Q: What does PBEsol give for Ni at the Ir(111)/α-quartz SiO₂(0001) coincidence interface with O-terminated SiO₂ (areal solute density 1/0.83 nm⁻², commensurate 13:4 surface cells, θ = 13.9°, ε(SiO₂) = -0.4%, -0.4%) (remark: not checked against measurements; an idealized interface, with no sites tried inside the SiO2; the partner has distorted; may depend strongly on the coverage)?
A: The E_seg at the most favorable segregation site, relative to a substitutional site in bulk Ir (negative if bound) is -0.88 eV.

Task: estimate the LC-ωPBE-D3(BJ)/SMD//B3LYP-D4 with no outer waters result for the aqueous equilibrium [GeCl(H2O)2]⁺ + Cl⁻ ⇌ [GeCl2(H2O)] + H2O (remark: the same calculation in ωB97M-V/SMD missed its lab check; the method's mean absolute error on like measurements is 10.4 log units).
Answer: base-10 logarithm of the binding constant K at 25 °C 12.5

Task: estimate the r2SCAN result for AlNTi₂ (P6₃/mmc) (MAX phase, relaxed shear along [11̄00] on (0001)).
Answer: d(Ti–Al) of the most stretched bond at shear strain γ = 12.7% 3.227 Å, d(Ti–Al) of the most stretched bond at shear strain γ = 13.1% 3.254 Å, d(Ti–Al) of the most stretched bond at shear strain γ = 13.6% 3.283 Å and d(Ti–Al) of the most stretched bond at shear strain γ = 14% 3.322 Å

Q: What does r²SCAN on HSE06 geometries give for vanadium (V, which isn't a vacancy) on Ge's site in rutile GeO2 (P42/mnm) (charge -1, spin 1, about D2h symmetry, nucleus: V with 6 O at 1.97 Å, part of the defect and with the most spin) (remark: transition-metal guests' couplings missed their lab check; the orbital term is left out, and may be large)?
A: The isotropic ⁵¹V hyperfine coupling constant is -95.8 MHz and the ⁵¹V anisotropic hyperfine coupling constant b (A_∥ = A_iso + 2b) is 32.9 MHz.

Task: estimate the r²SCAN+rVV10 result for a free-standing (-111) film of 6 cation layers cut from monoclinic (P21/c) ZrO2 (with 2 H2O taken up on each face, doped with 1 Sr for Zr and 1 O vacancy per 44 Å² cell, dopants in the second cation layer) (remark: this method missed its lab check).
Answer: segregation energy relative to the film midplane, with E_seg < 0 meaning segregation is favourable -0.211 eV per Sr

Task: estimate the PBE0-D3(BJ) on r²SCAN+rVV10 geometries result for the reaction Si-O + H2 → Si-H + H-O of one molecule with one Si-O bond in glassy Hf₂Si₂O₅N₂ (one representative site, d(Si–O) = 1.63 Å, ∠Si–O–Si = 132°, attacked Si bound to 1 O + 3 N, leaving O to 2 Si) (remark: barely checked against measurements; a learned potential made the glass; probably about 0.2 eV too low, to judge by coupled cluster on molecules; the search is unsure in glasses with a metal; the highest of 2 saddles; the attacked bond doesn't fully break; a higher saddle may lie on the way; the search may have missed a lower form).
Answer: barrier height ΔE‡ relative to the infinitely separated molecule and glass 2.20 eV and barrier height from the molecule's lowest-energy configuration adjacent to the bond 2.45 eV

Task: estimate the optB88-vdW//rev-vdW-DF2 result for the reaction Mo(PhMe)2* → Mo(cyclo[C(CH2)CHCHCHCHCH])(PhMe)* + H* on Mo(110) precovered with 9.1 O per nm² (supercell area of 1.75 nm²) (remark: the same calculation in rev-vdW-DF2 missed its lab check on clean surfaces' barriers; the barrier may be too high, as the path starts above the reactants' lowest state; the layer rearranges into a higher form than its reference, and a lower one may exist).
Answer: reverse reaction barrier with respect to separately adsorbed products 2.67 eV

Task: estimate the HSE06 result for substitutional Hf on the N site (Hf_N) in freestanding monolayer h-BN (remark: the same atoms are lower as another defect; such sites, shapes and spins missed their lab check).
Answer: net spin polarization N_↑ − N_↓ in the +2 charge state 1 μ_B, nearest-neighbor Hf–B distance in charge state +2 2.14 Å, Bader charge of the Hf atom in charge state +2 1.52 e, net spin polarization N_↑ − N_↓ in the +1 charge state 0.0 μ_B, nearest-neighbor Hf–B distance in charge state +1 2.16 Å and Bader charge of the Hf atom in charge state +1 1.29 e

Task: estimate the r2SCAN result for AlAs (F4̄3m) (stretched along [210], otherwise unconstrained).
Answer: transverse strain perpendicular to the loading direction and to [001] at 30% tensile strain 0.5 %

Q: What does RPBE + transition-state theory with a kT/h prefactor give for a Si dangling bond (backed by two N and one O) near the interface of Si4O5N2 on Si(001) (1.9 Å into the amorphous Si4O5N2 from interface 1, total charge 0, reaction: Si• + H2S → Si-SH + H) (remark: one path at one site in one model; no saddle lies above both ends; not checked against measurements)?
A: The log10 of the forward rate constant (s⁻¹) from the ZPE-corrected barrier at 125 °C is 5.9 and the log10 of the forward rate constant (s⁻¹) from the ZPE-corrected barrier at 400 °C is 9.0.

Task: estimate the r²SCAN + Landauer transport result for the Σ7(321)[1̄11] symmetric tilt GB of CsCl-type NiAl with Co replacing Ni (solute concentration per unit boundary area: 3.26 nm⁻²) (remark: this method missed its lab check on pure metals' clean boundaries; what a magnetic solute adds depends strongly on the functional; the functionals differ on the solute's moment; may not be converged).
Answer: increase in resistance-area product over the clean boundary 0.264 fΩ m², Sharvin-corrected specific resistance 1.00 fΩ m², ⟨R⟩, average electron reflection probability 51.2 % and Landauer–Büttiker conductance per unit area 0.5102 ×10¹⁵ S/m²

Q: What does harmonic transition-state theory on RPBE//rev-vdW-DF2 give for the reaction Ru(tmm)(CO)3* → Ru(CH2C(CH)CH2)(CO)3* + H* on Ru(10-15) precovered with 8.9 O per nm² (1.69 nm² cell, tmm: trimethylenemethane) (remark: the layer has a lower arrangement that the search missed; the layer rearranges into a higher form than its reference, and a lower one may exist; the search may have missed a lower arrangement of the layer; the barrier may be too low, as DFT didn't follow the whole path; may be too fast, as any rise to the separated fragments isn't counted)?
A: The base-10 logarithm of the reaction probability per incident gas molecule at 300 °C, if not blocked by the layer is -16.9.